Computed values

With HSE06 hybrid DFT, we obtain for Hf2GaC (space group P63/mmc) a bulk modulus of 149 GPa. With r2SCAN meta-GGA, we obtain for Ba<sub>2</sub>OsBiO<sub>6</sub> (space group No. 148) (pressure: 3 GPa) (remark: not the ground state) a calculated band gap of 1.04 eV. Calculations on InGaAsBi (space group No. 115) with HSE06 hybrid DFT yield a calculated band gap of 0.00 eV. Calculations on Ca<sub>4</sub>Cl<sub>3</sub>FAt<sub>4</sub> (space group No. 121) with PET-MAD-S 1.6+D3(BJ) (machine-learned potential) (remark: doubtful: it relaxed to a cell whose proportions differ from the given one's by over 8%; without LO-TO splitting) yield a highest zone-center phonon of 275 cm-1. Calculations on HfZrSi<sub>2</sub>O<sub>8</sub> (space group No. 82) (under biaxial strain of +2.4% in the (001) plane) with DFT (PBEsol) yield a lowest optical phonon at the zone centre (negative if imaginary) of 165.1 cm⁻¹, a mean lattice thermal conductivity at 300 K of 10.33 W/(m K), a lattice thermal conductivity across the c axis at 300 K of 10.80 W/(m K), a lattice thermal conductivity along the c axis at 300 K of 9.385 W/(m K) and a mean lattice thermal conductivity at 300 K with a single isotope of each element of 10.41 W/(m K). With PET-OMAD-S (machine-learned potential), we obtain for Ca<sub>2</sub>PdSi (space group No. 38) a volume of 23.9 Å³/atom. Calculations on Na2ScO6I (space group R-3) with rVV10 yield a formation energy of -1.82 eV/atom. Calculations on SrCuZn<sub>2</sub>In (space group No. 44) with DFT (PBEsol) yield a formation energy of -0.20 eV/atom.